Simulation summary

crystal, symmetry, system, functional, longest In–X distance (X = first-shell neighbor) [angstrom], mean lateral strain ε_lat [%]
diindium trioxide, C2/m, +1% [001] uniaxial strain, PBEsol, 2.320, -0.369